Computed values

LAK on r2SCAN geometries gives an O atom (bonded to 1 In and 3 Zn; 2.69 Å from the defect) at an O vacancy (charge +2; the missing O was bonded to 1 In and 3 Zn; nearest metals Zn at 2.4 Å, Zn at 2.5 Å, Zn at 2.7 Å, Zn at 3.1 Å and In at 3.1 Å) in amorphous In-Zn oxide (In:Zn = 1:5) (remark: such values missed their lab check; a learned potential made the glass; includes a lasting rearrangement of the glass) a C_Q(¹⁷O) of -1.97 MHz. HSE06 on r2SCAN geometries predicts that an O atom (bonded to 1 In and 2 Ga; 3.43 Å from the defect) at interstitial H (charge -1; as H on metal; nearest metals In at 1.7 Å, Ga at 2.7 Å, In at 2.8 Å, Ga at 2.8 Å and Ga at 3.4 Å) in a-InGaO (In:Ga = 1:1) (remark: such values missed their lab check; a learned potential made the glass; usually not the lowest form at this charge) has a C_Q(¹⁷O) of 6.59 MHz.